- the gas-phase ligand exchange WH(CH3)5 + BH3 → WH2(CH3)4 + BH2CH3: ωB97X-D3(BJ) W-C distance (reacting bond in the first reactant) 2.13 Å, W-C Mayer bond order (reacting bond in the first reactant) 1.08, Hirshfeld charge on the W in the first reactant 0.58 e, B-H distance (reacting bond in the second reactant) 1.20 Å, B-H Mayer bond order (reacting bond in the second reactant) 0.98, Hirshfeld charge on the B in the second reactant 0.18 e